{"formula": "YIr4Si2", "sg": "P42/mnm", "xc": "r2SCAN", "resistivity times mean free path along worst axis [×10⁻¹⁶ Ω m²]": 24.8}
{"formula": "HfNb2Be9", "sg": "R-3m", "xc": "r2SCAN", "resistivity times mean free path along worst axis [×10⁻¹⁶ Ω m²]": 25.0}
{"formula": "Ba7RhAu3", "sg": "No. 8", "xc": "r2SCAN", "resistivity times mean free path along worst axis [×10⁻¹⁶ Ω m²]": 66.3}
{"formula": "ScCoRh2Ga4", "sg": "No. 166", "xc": "r2SCAN", "resistivity times mean free path along worst axis [×10⁻¹⁶ Ω m²]": 65.0}
{"formula": "Hf2Co3", "sg": "No. 64", "xc": "r2SCAN", "resistivity times mean free path along worst axis [×10⁻¹⁶ Ω m²]": 30.2}
{"formula": "Ni8AlAs2", "sg": "No. 71", "xc": "r2SCAN", "resistivity times mean free path along worst axis [×10⁻¹⁶ Ω m²]": 19.9}
{"formula": "Ti4CuGa", "sg": "No. 65", "xc": "r2SCAN", "resistivity times mean free path along worst axis [×10⁻¹⁶ Ω m²]": 16.0}
{"formula": "CuAu2GeSe4", "sg": "No. 82", "xc": "r2SCAN", "resistivity times mean free path along worst axis [×10⁻¹⁶ Ω m²]": 31.1}
{"formula": "Zr6RuCu5", "sg": "No. 65", "xc": "r2SCAN", "resistivity times mean free path along worst axis [×10⁻¹⁶ Ω m²]": 14.3, "spin polarisation of current [%]": -20}
{"formula": "PdIrSbO6", "sg": "No. 163", "xc": "r2SCAN", "resistivity times mean free path along worst axis [×10⁻¹⁶ Ω m²]": 69.6, "spin polarisation of current [%]": 100}
{"formula": "Ti4Zn2CN", "sg": "P-3m1", "xc": "r2SCAN", "resistivity times mean free path along worst axis [×10⁻¹⁶ Ω m²]": 44.5}
{"formula": "Ca2Ni9Ga", "sg": "No. 65", "xc": "r2SCAN", "resistivity times mean free path along worst axis [×10⁻¹⁶ Ω m²]": 16.0, "spin polarisation of current [%]": 24}